Computed values

Within r2SCAN+rVV10, MnS₅F [P1, No. 1] is found to have a volume of 20.5 Å³ per atom. Within r²SCAN, Zn₃(AsO₄)₂ [C2/c, No. 15] is found to have a non-SOC r2SCAN band gap of 3.15 eV. NaPtTeO₆ [P3̄1c, No. 163] was studied in r²SCAN, where its Fermi-level DOS projected onto Pt 5d orbitals (per eV per Pt atom) equals 1.34, its Fermi-level DOS projected onto Te 5s orbitals (per eV per Te atom) equals 0.011, its Fermi-level DOS projected onto Te 5p orbitals (per eV per Te atom) equals 0.035 and its Fermi-level DOS projected onto O 2p orbitals (per eV per O atom) equals 0.45. Tb₂Ni₁₂As₇ [P6̄, No. 174] was studied in r²SCAN (remark: metallic, and in good metals electrons carry most of the heat), where its B/G ratio equals 2.97, its longitudinal sound velocity equals 5.07 km/s, its transverse acoustic velocity equals 2.44 km/s, its mean sound speed equals 2.75 km/s, its T_D equals 343 K and its minimum lattice thermal conductivity κ_min equals 0.97 W/mK. CeIrGe₃ [I4mm, No. 107] was studied in r²SCAN, where its volume equals 19.6 Å³ per atom. Within HSE, CrNpCl₆ [C2/m, No. 12] is found to have a computed minimum direct energy gap of 1.31 eV. LaMn₂B₂ [I4/mmm, No. 139] was studied in r²SCAN, where its Mn local moment equals 2.25 μ_B and its B local moment equals -0.21 μ_B. Ce₂PH₂Cl [P3̄m1, No. 164] was studied in r²SCAN, where its electric field gradient V_zz at P equals -0.36 ×10²¹ V/m², its η_Q(P) equals 0.34, its electric field gradient V_zz at H equals -0.38 ×10²¹ V/m², its η_Q(H) equals 0.00, its magnitude of the H quadrupole coupling constant equals 0.026 MHz and its H NQR frequency ν_NQR (highest line) equals 0.020 MHz.